Computed values

crystal	space group	case	functional	result
Sn4S5Se2Te	P3m1, No. 156	under uniaxial strain of -1.5% in the [11-20] direction	HSE06+D3(BJ)	electronic density of states near the Fermi level (within about 0.4 eV) 0.098 states/eV per atom
BiAg3Se4	Pc, No. 7	-	DFT-PBEsol	electronic density of states near the Fermi level (within about 0.4 eV) 0.577 states/eV per atom; energy per atom referenced to the I-42m atomic arrangement 23.31 meV per atom
NiCoCaSi2	P42/mmc, No. 131	-	DFT-PBEsol	electronic density of states near the Fermi level (within about 0.4 eV) 0.644 states/eV per atom; energy per atom referenced to the I-4m2 atomic arrangement -1.855 meV per atom
Ti3W3Al2C4	P3m1	-0.8% uniaxial strain along [0001]	DFT (LDA)	electronic density of states near the Fermi level (within about 0.4 eV) 0.367 states/eV per atom; E_strain 0.771 meV per atom; tension-positive uniaxial stress -2.608 GPa
SnSb	Pmna, No. 53	-	DFT-r2SCAN	electronic density of states near the Fermi level (within about 0.4 eV) 0.462 states/eV per atom
In4AuCo7	P-6m2, No. 187	-	DFT-r2SCAN	electronic density of states near the Fermi level (within about 0.4 eV) 0.831 states/eV per atom; spin polarization near the Fermi level -67.79 %; highest spin magnetic moment among all atomic sites 1.926 μB
YC12	Fm-3m	-	DFT-r2SCAN	electronic density of states near the Fermi level (within about 0.4 eV) 0.285 states/eV per atom
SnSi5	P-3m1, No. 164	-	DFT-r2SCAN	electronic density of states near the Fermi level (within about 0.4 eV) 0.183 states/eV per atom